DFT results

Compound  Space group  Case  Theory  Remark  Result
orthorhombic Ni4ZnO5  Immm, No. 71  -0.75% biaxial strain parallel to (001)  PBEsol  -  calculated energy gap 0.00 eV
Al5GaN6  P31m  -4.5% uniaxial strain along [0001], other dimensions held  HSE06@PBE  -  calculated smallest direct gap 5.286 eV
hexagonal TiSiC2  P6_3mc, No. 186  -  r2SCAN  -  calculated smallest direct gap 1.212 eV
Nb2W2Mo  Cm  -3% biaxial strain in the (001) plane  r2SCAN  -  distance from tungsten to the furthest atom in its first coordination sphere 2.901 Å; strain along the (001) plane normal 4.191 %
hexagonal SiGe  P6_3/mmc, No. 194  -  PBE  -  bulk modulus B 71 GPa
Fe2CoNi  P4/mmm  +1% uniaxial strain along [001]  LDA  -  average lateral strain -0.430 %
orthorhombic Na4Au2SbAs  Amm2, No. 38  +0.75% biaxial strain parallel to (100)  PBEsol  doubtful  electron effective mass 0.12 mₑ
monoclinic HfVO4  P2_1/c, No. 14  -  PBEsol  -  ⟨dNN⟩ (Hf site, 6-fold coordination) 2.061 Å
orthorhombic Pb2HfZrO6  Amm2, No. 38  at p = 12 GPa  PBE  -  lattice parameter along the a axis 8.121 Å; b-axis lattice constant 5.783 Å; cell length c 5.827 Å; mass per unit volume 9.469 g/cm³; mean NN distance 2.088 Å; ⟨dNN⟩ (Pb site, 12-fold coordination) 2.908 Å
orthorhombic BST 50/50  Amm2, No. 38  -  PBE  -  V/N 12.8 Å3/atom
tetragonal AuCuCl2  P4/mmm, No. 123  -  SevenNet-l3i5 (machine-learned potential)  doubtful: it relaxed to a cell whose proportions differ from the given one's by over 8%  min. optical phonon freq. at Γ (imag. as negative) -109.0 1/cm
trigonal GaAlP2  P3m1, No. 156  at p = 1.5 GPa  GFN1-xTB (tight binding)  without LO-TO splitting  maximum zone-center phonon frequency (no LO-TO splitting) 386 1/cm